TlInZn2Bi2 (Cm) | DFT (r2SCAN) (remark: doubtful: it includes the strain energy of another functional's geometry) | formation energy from the elements 0.1 eV/atom
Ge1 S2 Sc2 Te2 (No. 44) | DFT (r2SCAN) | formation energy from the elements -1.2 eV/atom
Ag2 Cl6 Sn1 (No. 148) | HSE06+D3(BJ) | formation energy from the elements -0.9 eV/atom
Ca1 Hg3 S1 Te3 (No. 38) | PET-OMat-S (machine-learned potential) | formation energy from the elements -0.4 eV/atom
Ti3Mo5 (P4/mmm) | DFT-PBEsol | formation energy from the elements -0.1 eV/atom
Au1 Zn5 (No. 38) | hybrid DFT (HSE06) (remark: doubtful: it includes the strain energy of another functional's geometry) | formation energy from the elements -0.1 eV/atom
Mn5 Mo1 Si2 (No. 115) | DFT-PBEsol | formation energy from the elements -0.3 eV/atom
C₄H₁₀Br₂AuN₁₀ (No. 2) | r²SCAN+D3(BJ) | formation energy from the elements 0.0 eV/atom
WMn2AlB4 (Pmmm) | MACE-MPA-0 (machine-learned potential) | formation energy from the elements -0.4 eV/atom
Cd1 Pt4 U1 (No. 216) | hybrid DFT (HSE06) (remark: not the ground state; doubtful: it includes the strain energy of another functional's geometry) | formation energy from the elements -0.8 eV/atom
Be5Fe (F-43m), spins ferromagnetic | hybrid DFT (HSE06) (remark: doubtful: it includes the strain energy of another functional's geometry) | formation energy from the elements 0.0 eV/atom
C1 In2 Sr4 (No. 141) | DFT (r2SCAN) | formation energy from the elements -0.1 eV/atom
ordered Sr₀.₂Ca₀.₈Ag (No. 123) | WC | formation energy from the elements -0.3 eV/atom
Co1 Ge2 Ni3 (No. 156) | PET-OMat-S (machine-learned potential) | formation energy from the elements -0.2 eV/atom
Ag1 Cu2 Fr1 S2 (No. 15), C2/c order | mBEEF (remark: doubtful: it includes the strain energy of another functional's geometry) | formation energy from the elements -0.6 eV/atom
Ba3 O9 Ta1 Ti2 (No. 164) | MACE-MPA-0 (machine-learned potential) | formation energy from the elements -3.2 eV/atom
Ag2MnSiSSe3 (Cm) | hybrid DFT (HSE06) (remark: doubtful: it includes the strain energy of another functional's geometry) | formation energy from the elements -0.5 eV/atom
ordered In₀.₅Al₀.₅P₀.₇₅Sb₀.₂₅ (No. 8) | DFT (r2SCAN) | formation energy from the elements -0.4 eV/atom
CuSi (F-43m) | SCAN (remark: doubtful: it includes the strain energy of another functional's geometry) | formation energy from the elements 0.7 eV/atom
Co1 Se4 Ti2 (No. 12) | hybrid DFT (HSE06) (remark: doubtful: it includes the strain energy of another functional's geometry) | formation energy from the elements -1.1 eV/atom
Ga1 S4 V2 (No. 141) | DFT-PBEsol | formation energy from the elements -0.9 eV/atom
C₁₀H₁₀I₂N₂Pd (No. 12) | mBEEF (remark: doubtful: it includes the strain energy of another functional's geometry) | formation energy from the elements -0.1 eV/atom
Ga2Al2BAs5 (R3m) | DFT-PBEsol | formation energy from the elements -0.2 eV/atom
Ta2Nb3Hg (Cmmm) | DFT (r2SCAN) | formation energy from the elements 0.1 eV/atom